DFT results

At the r2SCAN+rVV10 level, Ag1 Cl4 V1 in Imma, No. 74 shows an E_f of -1.31 eV/atom.